Simulation summary

Q: What does r2SCAN+D3(BJ) give for a sheet of InGaSe2 in C2/m (2 layers)?
A: The m<sub>e</sub>* is 0.16 m_0.

Task: estimate the PBEsol result for O substituting for N in HfZr2N in R-3m (1 in 7).
Answer: substitution energy E<sub>sub</sub> -1.51 eV

Q: What does PBEsol give for the barium strontium platinum silicide BaSrPtSi in R3m (remark: without LO-TO splitting)?
A: The highest optical phonon frequency at Γ is 287 cm⁻¹.

Task: estimate the PBEsol result for BaAg<sub>5</sub>Zn<sub>2</sub> intermetallic in Immm.
Answer: D(E) averaged from about 0.2 eV below to about 0.2 eV above E<sub>F</sub> 0.429 states/eV per atom, arithmetic mean of the Voigt and Reuss shear moduli 17.84 GPa, Hill-averaged Young's modulus 49.12 GPa, ν<sub>VRH</sub> 0.377, polycrystalline longitudinal sound velocity 3.300 km s⁻¹ and S-wave velocity of the polycrystalline material 1.467 km s⁻¹

Task: estimate the r2SCAN result for In<sub>3</sub>AsSb<sub>2</sub> in C2/m.
Answer: a 6.081 Å, lattice constant b 5.948 Å, cell length c 18.22 Å, density ρ 6.682 g/cc, mean nearest-neighbor separation 2.859 Å and conventional unit-cell parameter β 90.50 °

Q: What does HSE06 give for a S dopant on a N site (S<sub>N</sub>) (site 4 of 5) in In<sub>3</sub>Ga<sub>3</sub>N<sub>5</sub>As in Cm (site fraction 1/15)?
A: The D(E) averaged from about 0.4 eV below to about 0.4 eV above E<sub>F</sub> is 0.055 states/eV per atom.

Task: estimate the rVV10 result for a neutral vacant Ga site (Va<sub>Ga</sub>) (site 2 of 3) in In<sub>3</sub>Ga<sub>3</sub>S<sub>2</sub>Se<sub>4</sub> in P3m1 (36-atom simulation cell) (remark: doubtful: the moment doesn't fit the electron count, so bands are partly filled on this k-mesh).
Answer: net magnetic moment of the simulation cell (spin only) 0.592 μB and largest local magnetic moment (spin contribution) 0.046 μB

Q: What does r2SCAN give for the (1 1 0) face of scandium zirconium nitride ScZr<sub>4</sub>N<sub>5</sub> in I4/m (5.1 Å slab)?
A: The mean nearest-neighbor separation is 2.142 Å, the vertical distance between the film's topmost and bottommost nuclei is 4.013 Å and the shortest interatomic distance is 2.117 Å.

Q: What does optPBE-vdW give for a neutral vacant Pt site (Va<sub>Pt</sub>) (site 3 of 3) in La<sub>2</sub>ScPt<sub>4</sub>Al<sub>3</sub> intermetallic in P-4m2 (30-atom simulation cell)?
A: The D(E) averaged from about 0.4 eV below to about 0.4 eV above E<sub>F</sub> is 0.775 states/eV per atom.

Q: What does SCAN+rVV10 give for Mg3Al2SiO8 in Cm (remark: doubtful: it includes the strain energy of another functional's geometry)?
A: The heat of formation is -3.06 eV/atom.

Q: What does r2SCAN give for the (11-20) face of CoNiAl<sub>6</sub> intermetallic in R3m (4.1 Å slab)?
A: The net magnetic moment μ is 0.35 μ_B/atom.

Task: estimate the AM05 result for the (11-20) face of tin mercury sulfide SnHgS<sub>2</sub> in P-3m1 (10.9 Å slab).
Answer: work function φ 4.41 eV

Q: What does HSE06 give for the (100) surface of Y2Ag2Sn in P4/mbm (15.2 Å film)?
A: The work function φ is 3.09 eV.

Q: What does PBEsol give for a Nb dopant on a Mo site (Nb<sub>Mo</sub>) in molybdenum mononitride in P3m1 (site fraction 1/18)?
A: The D(E) averaged from about 0.4 eV below to about 0.4 eV above E<sub>F</sub> is 0.528 states/eV per atom.

Task: estimate the r2SCAN result for In<sub>6</sub>AlAs<sub>6</sub>Sb in Cm.
Answer: a 7.482 Å, lattice constant b 4.315 Å and cell length c 24.94 Å

Task: estimate the HSE06+D3(BJ) result for the zirconium tin sulfide ZrSnS<sub>4</sub> in C2/m (remark: doubtful: differences from other cells or methods may come from unequal k-meshes, smearings or other settings).
Answer: m<sub>e</sub>* 0.83 m_0

Task: estimate the PBEsol result for a film with its surfaces parallel to the (101) planes of NbPd intermetallic (≈9-Å-thick layer, film plane {111} in the underlying cubic frame, outermost Nb exchanged for Mn).
Answer: D(E) averaged from about 0.2 eV below to about 0.2 eV above E<sub>F</sub> 0.943 states/eV per atom, spin polarisation in the vicinity of the Fermi level -25.05 % and largest local magnetic moment (spin contribution) 3.861 μB

Q: What does LDA give for the (010) surface of Ga5PAs3Sb in Imm2 (8.1 Å film)?
A: The ionization potential is 4.79 eV.

Task: estimate the MACE-MPA-0 (machine-learned potential) result for an In dopant on a Sn site (In<sub>Sn</sub>) in Ni<sub>10</sub>Sn<sub>3</sub> intermetallic in P6<sub>3</sub>/m (site fraction 1/6).
Answer: substitution energy E<sub>sub</sub> 0.32 eV

Q: What does r2SCAN give for the (1 0 0) face of PtNi<sub>8</sub> intermetallic in I4/mmm (7.5 Å slab)?
A: The work function φ is 4.21 eV.

Q: What does r2SCAN+rVV10 give for a Pb dopant on a Zr site (Pb<sub>Zr</sub>) (site 3 of 3) in ZrNbCN in P3m1 (site fraction 1/12)?
A: The D(E) averaged from about 0.4 eV below to about 0.4 eV above E<sub>F</sub> is 0.273 states/eV per atom.

Q: What does HSE06 give for a (0 1 0)-oriented Y<sub>6</sub>PSe<sub>3</sub>S<sub>2</sub> surface in C2/m (17.7 Å slab)?
A: The theoretical E<sub>gap</sub> is 0.00 eV.

Q: What does r2SCAN give for a neutral vacant Se site (Va<sub>Se</sub>) (site 2 of 2) in Cd<sub>6</sub>SSe<sub>5</sub> in P31m (36-atom supercell, elemental reference states)?
A: The defect formation enthalpy ΔH<sub>f</sub> is 3.15 eV.

Task: estimate the AM05 result for the (1 1 0) face of Ag<sub>2</sub>Al intermetallic in P4/nmm (8.1 Å slab).
Answer: work function φ 4.08 eV